Formula, Symmetry, Theory, Remark, ΔE_mix vs. P-3m1 Ru3As2 and P-3m1 Os3As2 [meV atom⁻¹]
osmium ruthenium arsenide (Os7Ru2As6), #146, LDA, doubtful: it includes the strain energy of another functional's geometry, 1.130